DFT results

Calculations on a neutral Sc vacancy in ScPd5In2 [I4/mmm] (32-atom cell, from the pure elements) with rMS-RPBEl (remark: doubtful: it includes the strain energy of another functional's geometry) yield a formation enthalpy of 4.8 eV.

Calculations on AgAlTeSe [I2_12_12_1] with PET-MAD-S 1.6+D3(BJ) (machine-learned potential) yield a polycrystalline transverse sound velocity of 1.698 km s⁻¹ and a Debye temperature (elastic) of 189.8 K.

Calculations on neutral tin on the sulfur site (site 2 of 3) in Li2SnS3 [C2/c] (24 atoms per supercell) with HSE06 yield a theoretical largest energy gap near the Fermi level of 0.945 eV and a theoretical gap between the highest occupied and lowest unoccupied levels of 0.945 eV. In experiments on undoped Li2SnS3 (monoclinic, C2/c), the band gap is 2.38 eV.

Calculations on Cd substituting for Al in MgLaPt4Al2 [R-3m] (1 in 8) with HSE06 yield a DOS within ~0.4 eV of EF of 0.333 states/eV per atom.

Calculations on the (10-10) surface of Ru3Ir [P63/mmc] (9.3 Å film) with r²SCAN+rVV10 (remark: doubtful) yield a DOS within ~0.2 eV of EF of 1.290 states/eV per atom.

With SevenNet-l3i5+D3(BJ) (machine-learned potential), we obtain for ordered PbHf2.5Zr0.5O7 [Pm] an energy of mixing ΔE_mix (reference states: PbZr3O7 and PbHf3O7, both in space group P21/m) of -0.585 meV atom⁻¹.

With HSE06, we obtain for Zr3NbPd2 [P4/mmm] a DOS within ~0.2 eV of EF of 0.856 states/eV per atom.

Calculations on hafnium incorporated on the strontium sublattice (9-fold site) in n = 2 Ruddlesden–Popper Sr3Ti2O7 (16.7% Hf doping) with WC yield a total spin moment per cell of 0.002 μB and a maximum spin magnetic moment on a single atom of 0.001 μB.

With r²SCAN, we obtain for a (100)-oriented Rh5Pt2 surface [I4/mmm] (6.7 Å thick film) an average nearest-neighbor distance of 2.588 angstrom, a slab thickness between the outermost nuclei of 5.209 angstrom and a separation of the closest pair of atoms of 2.561 angstrom.

Calculations on YAlC [Cmcm] with r²SCAN yield a V/N of 16 Å³/atom.

Calculations on Sc6BiSe3 [P2_1/m] with PET-OMat-S (machine-learned potential) (remark: without LO-TO splitting) yield a highest-frequency Γ mode without LO–TO splitting of 282 cm-1.

With HSE06, we obtain for the (001) surface of CaBi2O4 [C2/m] (12.2 Å film) an average nearest-neighbor distance of 2.156 angstrom, a slab thickness between the outermost nuclei of 10.09 angstrom and a separation of the closest pair of atoms of 2.087 angstrom.